Calculated properties

Mg4Pd5Bi4 (R3m) by r²SCAN => volume-specific absorption cross-section σ_abs/V of a small sphere in H₂O (400–700 nm) 14 μm²/μm³, volume-specific absorption cross-section σ_abs/V of a small sphere in H₂O (700–1350 nm) 11 μm²/μm³
Ba2Ag5Zn5 (Amm2) by r²SCAN => d_NN(Ag–Zn) 2.65 angstrom, Zn–Zn nearest-neighbor distance 2.65 angstrom, d_NN(Ba–Ag) 3.40 angstrom
Mo4VTa3 (No. 123) by r²SCAN => mean atomic volume 16.1 A^3/atom
InRuY2C (No. 123) by r²SCAN => DOS at E_F 0.54 per eV per atom
CaCuF4 (Cmc21) by r²SCAN => energy above the ground-state hull 92 meV atom⁻¹, atomisation energy per atom 4.55 eV per atom, crystal density 3.87 g/cm3
SnPd14Mg (No. 123) by r²SCAN => shear modulus 46.6 GPa, Young's modulus of elasticity 128 GPa, Poisson ratio 0.38, crystal density 11.1 g/cm3, bulk modulus B 171 GPa, elastic anisotropy index Aᵁ 1.8
BiAuEuCa (No. 216) by r2SCAN+rVV10 => calculated energy gap 0.00 eV
C8H20AlN3 (No. 2) by r2SCAN+rVV10 => effective mass m_n* for electrons 16° away from [110] 0.70 m_0, effective mass m_n* for electrons 8° away from [1−11] 0.85 m_0, effective mass m_n* for electrons 14° away from [10−1] 1.1 m_0
Ag2YLa2 (No. 127) by r²SCAN => orbital-resolved DOS at E_F for La 5d (eV⁻¹ per La atom) 1.54, orbital-resolved DOS at E_F for La 4f (eV⁻¹ per La atom) 0.16, orbital-resolved DOS at E_F for Y 4d (eV⁻¹ per Y atom) 1.22, orbital-resolved DOS at E_F for Ag 4d (eV⁻¹ per Ag atom) 0.047
AuLa4AsS2 (No. 10) by r2SCAN+rVV10 => d_NN(La–S) 2.94 angstrom, d_NN(La–As) 3.03 angstrom, d_NN(La–Au) 3.07 angstrom
MgCa2F6 (No. 136) by r²SCAN => hole eff. mass (ab plane) 5.5 m_0, effective hole mass along the crystallographic c axis 5.5 m_0
In3Sc2YTe6 (No. 12) by r2SCAN+rVV10 => mean atomic volume 31.1 A^3/atom
Cs2PO3F (Pnma) by r²SCAN => ∂E_g/∂p 189 meV/GPa, calculated volume deformation potential of the band gap a_V -4.96 eV, calculated change in the smallest direct energy gap per unit volumetric strain -4.96 eV, bulk modulus B 26.3 GPa
Zn2Rh4ZrMg (No. 123) by r²SCAN => orbital-resolved DOS at E_F for Zr 4d (eV⁻¹ per Zr atom) 0.31, orbital-resolved DOS at E_F for Rh 4d (eV⁻¹ per Rh atom) 0.42, orbital-resolved DOS at E_F for Zn 3d (eV⁻¹ per Zn atom) 0.010
CoTbC2 (No. 38) by r²SCAN => average volume of terbium atoms by Bader partitioning 14.7 Å^3, average volume of cobalt atoms by Bader partitioning 12.3 Å^3, average volume of carbon atoms by Bader partitioning 10.5 Å^3
InIrRuY2 (No. 44) by r²SCAN => Im ε_inter at ħω = 0.5 eV 59, Im ε_inter at ħω = 0.75 eV 31, Im ε_inter at ħω = 1 eV 22, Im ε_inter at ħω = 1.25 eV 26, Im ε_inter at ħω = 1.5 eV 29, Im ε_inter at ħω = 2 eV 15
Ba2CaP2O8 (No. 12) by r²SCAN => Ca quadrupolar coupling constant C_Q (absolute value) 12.0 MHz, maximum calcium nuclear quadrupole resonance (NQR) frequency 2.56 MHz, electric field gradient V_zz at P 1.04 ×10²¹ V/m², asymmetry parameter of the electric field gradient at P 0.96
Te (No. 221) by r2SCAN+rVV10 => Te–Te nearest-neighbor distance 3.17 angstrom
Ga4SiSe7 (No. 7) by r2SCAN + SOC => valence-band spin splitting Δ_v 2 meV, spin splitting Δ_CB 0.00 meV, SOC-induced spin-splitting parameter α (conduction band) 0.16 eV Å
Sn3La8Te4S (No. 166) by r2SCAN+rVV10 => perceptual lightness L* 66, a* -2, b* value 4, chroma in the CIE L*a*b* colour space 5
ZnMg2Ba5 (No. 55) by r²SCAN => ρλ along the worst axis 65.1 ×10⁻¹⁶ Ω m²
Sc4As2PS (No. 10) by r²SCAN => intraband plasma frequency 3.97 eV, Fermi velocity v_F (rms) 7.11 ×10⁵ m/s, resistivity–mean free path product (ρλ) 22.3 ×10⁻¹⁶ Ω m², lowest plasma frequency ω_p 3.94 eV, largest intraband plasma frequency 3.99 eV, figure of merit ρλ along the optimal transport axis 22.1 ×10⁻¹⁶ Ω m²
Zn2Au3Pd (No. 12) by r²SCAN => ⟨ε_2^inter⟩ (800–2500 nm) 33
CuAg2SrCl6 (No. 1) by r2SCAN+rVV10 => d_NN(Cu–Cl) 2.31 angstrom, d_NN(Ag–Cl) 2.57 angstrom, d_NN(Sr–Cl) 2.82 angstrom